Computed values

Calculations on Sr2Pd3Au4 (Fmmm) with r²SCAN yield a DOS at the Fermi level (SOC included) of 0.31 per eV per atom.
Calculations on HfRhP (P21/m) with r²SCAN yield a DOS at the Fermi level (SOC included) of 0.25 per eV per atom and a binding energy per atom relative to free atoms (SOC included) of 6.19 eV/atom.
Calculations on Au5SnSb2 (P21/m) with r²SCAN yield a DOS at the Fermi level (SOC included) of 0.34 per eV per atom.
With r2SCAN+rVV10, we obtain for UTe4Cl6 (C2/m) a DOS at the Fermi level (SOC included) of 0.58 per eV per atom.
Calculations on ZrNbSb (Pnma) with r²SCAN yield a DOS at the Fermi level (SOC included) of 0.45 per eV per atom.
Calculations on Pd2AuSn2 (P-3m1) with r²SCAN yield a DOS at the Fermi level (SOC included) of 0.27 per eV per atom.
With r²SCAN, we obtain for SrMg3Ir2 (P6/mmm) a DOS at the Fermi level (SOC included) of 0.50 per eV per atom.
Calculations on ThPoS (Pnma) with r2SCAN+rVV10 yield a DOS at the Fermi level (SOC included) of 0.02 per eV per atom.
With r²SCAN, we obtain for TiWZn (P4/nmm) a DOS at the Fermi level (SOC included) of 0.72 per eV per atom and a binding energy per atom relative to free atoms (SOC included) of 4.63 eV/atom.
Calculations on Mg6CuAu5 (Cmmm) with r²SCAN yield a DOS at the Fermi level (SOC included) of 0.27 per eV per atom.
With r2SCAN+rVV10, we obtain for CaZrSb (I4/mmm) a DOS at the Fermi level (SOC included) of 0.77 per eV per atom.
With r²SCAN, we obtain for HfPt9Al2 (P4/mmm) a DOS at the Fermi level (SOC included) of 0.50 per eV per atom and a binding energy per atom relative to free atoms (SOC included) of 5.81 eV/atom.